{"formula": "Sb₃AlN₃P", "sg": "No. 156", "case": "on the lattice of In3AlN3P", "xc": "PBEsol", "remark": "without LO-TO splitting", "highest-frequency Γ mode without LO–TO splitting [cm-1]": 567}
{"formula": "Co₂LiIO₆", "sg": "No. 146", "xc": "SevenNet-0 (machine-learned potential)", "remark": "doubtful: it relaxed to a cell whose proportions differ from the given one's by over 8%; without LO-TO splitting", "highest-frequency Γ mode without LO–TO splitting [cm-1]": 596}
{"formula": "AuAgCa₂", "sg": "No. 225", "xc": "PBEsol", "remark": "without LO-TO splitting", "highest-frequency Γ mode without LO–TO splitting [cm-1]": 205}
{"formula": "PbZr₂GeS₆Se₂", "sg": "No. 8", "case": "at 1.5 GPa", "xc": "rVV10", "remark": "without LO-TO splitting", "highest-frequency Γ mode without LO–TO splitting [cm-1]": 494}
{"formula": "ZnAgAl", "sg": "No. 187", "case": "on the lattice of MgAgZn", "xc": "PET-MAD-S 1.6 (machine-learned potential)", "remark": "without LO-TO splitting", "highest-frequency Γ mode without LO–TO splitting [cm-1]": 177}
{"formula": "NbAuAl", "sg": "P-6m2", "xc": "MACE-MPA-0 (machine-learned potential)", "remark": "without LO-TO splitting", "highest-frequency Γ mode without LO–TO splitting [cm-1]": 288}
{"formula": "Pd₃Co", "sg": "No. 123", "case": "-1% biaxial strain in the (001) plane", "xc": "PBEsol", "remark": "without LO-TO splitting", "highest-frequency Γ mode without LO–TO splitting [cm-1]": 256}
{"formula": "γ-titanium aluminide", "sg": "No. 123", "xc": "PBEsol", "remark": "without LO-TO splitting", "highest-frequency Γ mode without LO–TO splitting [cm-1]": 309}
{"formula": "VBaN₃", "sg": "No. 63", "case": "at 4 GPa", "xc": "HSE06", "remark": "without LO-TO splitting", "highest-frequency Γ mode without LO–TO splitting [cm-1]": 1234}
{"formula": "Tl₂SCl₄IBr", "sg": "No. 107", "xc": "MACE-MPA-0 (machine-learned potential)", "remark": "without LO-TO splitting", "highest-frequency Γ mode without LO–TO splitting [cm-1]": 271}
{"formula": "AlInAu₂Se₄", "sg": "No. 82", "xc": "PBEsol", "remark": "without LO-TO splitting", "highest-frequency Γ mode without LO–TO splitting [cm-1]": 328}
{"formula": "TlYSe₂", "sg": "No. 194", "xc": "r2SCAN", "remark": "without LO-TO splitting", "highest-frequency Γ mode without LO–TO splitting [cm-1]": 230}